First-principles data

We ran r²SCAN on monoclinic Ca2Ga3Zn2 [No. 12] and found that its absolute value of the nuclear quadrupole coupling constant of zinc is 8.90 MHz and its maximum zinc nuclear quadrupole resonance (NQR) frequency is 2.38 MHz. We ran r²SCAN on tetragonal CrNi2Rh5 [No. 139] and found that its absolute value of the nuclear quadrupole coupling constant of nickel is 6.75 MHz and its maximum nickel nuclear quadrupole resonance (NQR) frequency is 3.38 MHz. We ran r²SCAN on orthorhombic CoMn2Ru [No. 44] and found that its absolute value of the nuclear quadrupole coupling constant of ruthenium is 25.6 MHz and its maximum ruthenium nuclear quadrupole resonance (NQR) frequency is 7.26 MHz. When monoclinic Cl2F4MoRb2 [No. 12] is calculated with r2SCAN+U, the absolute value of the nuclear quadrupole coupling constant of molybdenum is 3.08 MHz, the maximum molybdenum nuclear quadrupole resonance (NQR) frequency is 0.832 MHz, the principal component of the electric field gradient at the chlorine site is 12.0 ×10²¹ V/m², the Cl-site field-gradient asymmetry parameter is 0.04, the absolute value of the nuclear quadrupole coupling constant of chlorine is 23.8 MHz and the maximum chlorine nuclear quadrupole resonance (NQR) frequency is 11.9 MHz. When Ba3Zn2Ga [C2/c] is calculated with r²SCAN, the absolute value of the nuclear quadrupole coupling constant of gallium is 24.2 MHz and the maximum gallium nuclear quadrupole resonance (NQR) frequency is 13.4 MHz. We ran r2SCAN+rVV10 on triclinic C13H10ClNO2 [No. 2] and found that its absolute value of the nuclear quadrupole coupling constant of chlorine is 68.4 MHz and its maximum chlorine nuclear quadrupole resonance (NQR) frequency is 34.2 MHz. When trigonal F5ORu2 [No. 152] is calculated with r²SCAN, the absolute value of the nuclear quadrupole coupling constant of oxygen is 3.08 MHz and the maximum oxygen nuclear quadrupole resonance (NQR) frequency is 0.896 MHz. We ran r2SCAN+U on monoclinic Br5KLiNp [No. 15] and found that its absolute value of the nuclear quadrupole coupling constant of lithium is 0.022 MHz and its maximum lithium nuclear quadrupole resonance (NQR) frequency is 0.011 MHz.